Formula  Space group  Functional  Result
In2GaAlO6  R3  GGA-PBE  m_e* 0.21 m0
TiSi2O6  C2, monoclinic  GGA-PBEsol  shortest Ti–X distance (X in the first shell) 1.802 Å; maximum first-shell Ti–neighbour separation r_max 1.807 Å